Simulation summary

| Compound | Space group | System | Method | Remark | Result |
|---|---|---|---|---|---|
| SiH₂Cl₂ on β-Si₃N₄(0001) with 6.0 Si-H and 6.0 NH per nm² | - | not dissociated, surface concentration 0.67E14 cm-2 | r2SCAN+rVV10 | - | shortest nonbonded Cl···H distance between adsorbate Cl and surface H 2.85 angstrom; largest change in Si–Cl bond distance upon adsorption 0.014 angstrom; largest change in Si–H bond distance upon adsorption -0.012 angstrom |
| zinc blende GaAs | F-43m | N_As-Be_Ga complex, charge -1, atom: N with 1 Be at 1.77 Å and 3 Ga at 2.06 to 2.07 Å, part of the defect | r2SCAN ΔSCF | such values missed their lab check; one k-point can split like atoms by about 0.3 eV | ΔEB(N 1s) relative to N_As (q = 0) -0.37 eV; initial-state term of ΔEB(N 1s) (reference: N on the As site, defect charge 0) -0.53 eV; final-state component of the N 1s CLS (vs. N_As with q = 0) 0.16 eV |